| compound | system | method | remark | result |
|---|---|---|---|---|
| an interstitial H2 molecule in amorphous In-Ga-Zn oxide (In:Ga:Zn = 3:2:1) | mean over sites beside voids | HSE06 (relaxed in HSE06) | a learned potential made the glass; not checked against measurements | minimum activation energy for one-step splitting of H2 into one metal-bonded H and one OH group at charge 0 0.55 eV; lowest single-hop migration barrier of H2 in charge state 0 1.06 eV |
| interstitial H in amorphous In-Ga-Zn oxide (In:Ga:Zn = 1:4:1) | mean over 7 sites with 2 Ga around the hydroxyl's O | DFT-HSE06 | a learned potential made the glass; not checked against measurements | lowest barrier for a single proton hop to another O in the +1 charge state 0.68 eV |
| an O vacancy holding one H in amorphous Ga-Zn oxide (Ga:Zn = 1:2) | mean over 3 sites with 4 Zn around the site | DFT-HSE06 | a learned potential made the glass; not checked against measurements | min. single-hop energy barrier for hydroxyl formation from H bound to metal, charge state +1 1.44 eV; Ea,min of a single metal-to-metal H hop, q = +1 2.34 eV |
| an O vacancy holding two H in amorphous In-Ga-Zn oxide (In:Ga:Zn = 1:1:2) | mean over sites | HSE06 (relaxed in HSE06) | a learned potential made the glass; not checked against measurements; in r2SCAN it would probably ionise first at some sites | Ea,min of a single metal-to-metal H hop, q = 0 0.91 eV; minimum activation barrier for one-step recombination of two metal-bound H into H2 at charge 0 1.24 eV; lowest single-step barrier from two metal-bound H atoms to one metal-bound H and a hydroxyl in charge state 0 1.11 eV |
| V_O in amorphous In-Ga-Zn-O (In:Ga:Zn = 2:3:1 at. ratio) | site-averaged value | HISS | a learned potential made the glass; not checked against measurements | minimum one-hop energy barrier for vacancy migration, charge +2 0.68 eV |
| interstitial hydrogen in amorphous InGaZnO4 quenched at 3 K/ps | mean over the 4 sites having 1 In and 1 Ga as neighbours | DFT-HSE06 | a learned potential made the glass; not checked against measurements; in r2SCAN it would probably ionise first at some sites | Ea,min of a single metal-to-metal H hop, q = -1 0.72 eV |
| hydrogen interstitial defect in a-In-Zn-O, In/Zn = 1/3 | site-averaged value | HISS | a learned potential made the glass; not checked against measurements | lowest barrier for a single proton hop to another O in the +1 charge state 0.64 eV |
| H at an interstitial site in amorphous In-Ga-Zn oxide (In:Ga:Zn = 2:1:1 at. ratio) | site-averaged value | DD-PBE0 | a learned potential made the glass; not checked against measurements; in r2SCAN it would probably ionise first at some sites | Ea,min of a single metal-to-metal H hop, q = -1 0.83 eV |
| single hydrogen atom at an oxygen vacancy site in a-Ga2O3 | site-averaged value | DFT-r2SCAN | a learned potential made the glass; not checked against measurements | min. single-hop energy barrier for hydroxyl formation from H bound to metal, charge state +1 1.36 eV; Ea,min of a single metal-to-metal H hop, q = +1 1.61 eV |
| H at an interstitial site in amorphous In-Ga-Zn oxide (In:Ga:Zn = 10:1:1 at. ratio) | mean over 6 sites with 2 In around the hydroxyl's O | DFT-HSE06 | a learned potential made the glass; not checked against measurements | lowest barrier for a single proton hop to another O in the +1 charge state 0.63 eV |
| V_O in amorphous In-Ga-Zn-O (In:Ga:Zn = 2:1:3 at. ratio) | site-averaged value | HISS | a learned potential made the glass; not checked against measurements | minimum one-hop energy barrier for vacancy migration, charge +2 0.60 eV |
| hydrogen interstitial defect in a-Ga-Zn-O, Ga/Zn = 1/5 | site-averaged value | DD-PBE0 | a learned potential made the glass; not checked against measurements | lowest barrier for a single proton hop to another O in the +1 charge state 0.79 eV; Ea,min of a single metal-to-metal H hop, q = -1 0.84 eV |
| an O vacancy holding two H in amorphous In-Zn oxide (In:Zn = 1:5) | mean over sites | DFT-HSE06 | a learned potential made the glass; not checked against measurements; a larger cell would probably lower r2SCAN's barrier at most sites | lowest single-step barrier from two metal-bound H atoms to one metal-bound H and a hydroxyl in charge state 0 1.19 eV |
| an O vacancy in amorphous Ga-Zn oxide (Ga:Zn = 1:1) | mean over sites | HISS | a learned potential made the glass; not checked against measurements | minimum one-hop energy barrier for vacancy migration, charge +2 0.82 eV |
| hydrogen interstitial defect in a-In-Ga-O, In/Ga = 3/1 | averaged over 8 sites with the hydroxyl O coordinated by 2 In and 1 Ga | DFT-HSE06 | a learned potential made the glass; not checked against measurements | lowest barrier for a single proton hop to another O in the +1 charge state 0.50 eV |
| H at an interstitial site in amorphous In-Ga-Zn oxide (In:Ga:Zn = 4:1:1 at. ratio) | mean over 9 sites with 3 In around the hydroxyl's O | DFT-HSE06 | a learned potential made the glass; not checked against measurements | lowest barrier for a single proton hop to another O in the +1 charge state 0.49 eV |